DFT results

monoclinic La₆SbTe₃S₂ in C2/m
functional: r2SCAN+rVV10
absorption of a small sphere in water (400 to 700 nm): 13 μm²/μm³
absorption of a small sphere in water (700 to 1350 nm): 21 μm²/μm³

tetragonal ZnNiCoV in P4mm
functional: r2SCAN
absorption of a small sphere in water (400 to 700 nm): 9.3 μm²/μm³
absorption of a small sphere in water (700 to 1350 nm): 4.1 μm²/μm³